{"compound": "Cr2OCl2", "space_group": "Fddd", "method": "HSE06", "theoretical band gap [eV]": 3.99}
{"compound": "Sr4Fe3MoO12", "space_group": "Cm", "method": "r2SCAN+U", "highest magnetic moment on any atom [μB]": 3.79, "magnetization [T]": 0.00, "ferromagnetic stabilization energy relative to the lowest competing magnetic order [meV per magnetic atom]": -162}
{"compound": "RbNaZn2P2", "space_group": "P-3m1", "method": "LAK", "density [g/cc]": 3.57, "decomposition energy (negative if stable) [meV atom⁻¹]": -1}
{"compound": "YMgAsSe", "space_group": "R3m", "method": "HSE06", "theoretical band gap [eV]": 1.31}
{"compound": "B2H6 (diborane)", "space_group": "P2_1/c", "method": "r2SCAN+D4", "magnetic moment per atom [μB/atom]": 0.00}
{"compound": "BaMnFe4O8", "space_group": "P-31m", "method": "r2SCAN+U", "ΔHf [eV per atom]": -1.97}
{"compound": "CoMoO(PO4)", "space_group": "C2/c", "method": "r2SCAN", "density [g/cc]": 4.73, "decomposition energy (negative if stable) [meV atom⁻¹]": 76, "atomization energy per atom [eV per atom]": 5.40}
{"compound": "PrCuSb2", "space_group": "P4/nmm", "method": "r2SCAN+rVV10", "atomic volume [Å^3/atom]": 24.1}
{"compound": "Sr5LaFeO8", "space_group": "I4mm", "method": "r2SCAN+U", "ΔHf [eV per atom]": -2.96}
{"compound": "Ni(OH)2 (nickel hydroxide)", "space_group": "Cm", "method": "r2SCAN+rVV10", "magnetic moment per atom [μB/atom]": 0.00}
{"compound": "CsRh3Pb5", "space_group": "P6/mmm", "method": "r2SCAN", "atomic volume [Å^3/atom]": 29.8}
{"compound": "Os2Si3C", "space_group": "I-4m2", "method": "r2SCAN", "density [g/cc]": 10.92, "decomposition energy (negative if stable) [meV atom⁻¹]": 463, "atomization energy per atom [eV per atom]": 6.22, "N(EF) [per eV per atom]": 0.19}